Nb-doped polar orthorhombic (Pca2_1) Hf0.5Zr0.5O2 with Nb on 12.5% of the cation sites and compensating vacancies on 3.12% of the cation sites (σ = 0, one Zr14Hf13Nb4O64 SQS supercell, coherent polarization reversal with polar/spacer layer exchange) was studied in r2SCAN+rVV10 (remark: not checked against measurements), where its energy of the reversed state relative to the start, with the dopants left in place equals 10.2 meV per formula unit and its spontaneous polarization (half the charge switched along c) equals 56.4 μC/cm². Within r2SCAN meta-GGA, Si-doped polar orthorhombic (Pca2_1) HfO2 with Si on 6.25% of cation sites, the dopants filling adjacent cation planes normal to the polar phase's c axis in turn (homogeneous switching via polar/spacer layer exchange, stress-free Hf30Si2O64 cell) (remark: not checked against measurements) is found to have an energy of the reversed state relative to the start, with the dopants left in place of -9.5 meV per formula unit and a spontaneous polarization (half the charge switched along c) of 43.7 μC/cm².